{"formula": "Ac2Mg2Ge2IBr", "sg": "P2/m", "xc": "B3PW91", "remark": "doubtful: it includes the strain energy of another functional's geometry", "energy relative to the composition-weighted average of MgAcGeBr and MgAcGeI in their R-3m forms [meV atom⁻¹]": -0.018}
{"formula": "AuYSrSe3", "sg": "Cmcm", "xc": "MS-PBEl", "computed largest gap near EF [eV]": 1.392, "computed energy gap between occupied and unoccupied states [eV]": 1.392}
{"formula": "(11-20) BiAuSr surface", "sg": "P6_3mc", "case": "7.2 Å thick layer", "xc": "hybrid DFT (HSE06)", "valence band maximum below the vacuum level [eV]": 3.9}
{"formula": "(110) MnKRbF6 surface", "sg": "F-43m", "case": "8.8 Å thick layer", "xc": "hybrid DFT (HSE06)", "maximum spin magnetic moment on a single atom [μB]": 2.655}